Within RPBE on rescaled r²SCAN geometries, Cu₂Al₃ [P3̄m1, No. 164] (remark: not checked against measurements) is found to have a bulk ballistic conductance per area at 300 K (along [11-20]) of 0.608 ×10¹⁵ S/m².